DFT results

According to DFT-r2SCAN, ThCr2Si2-type SrCo2Si2 (I4/mmm) (-1% biaxial strain in the (001) plane) (remark: without LO-TO splitting) has a maximum zone-center phonon frequency (no LO-TO splitting) of 412 cm-1.

At the TPSS level, TiPtSi (P-62m) shows an atomic volume of 14.8 Å^3/atom.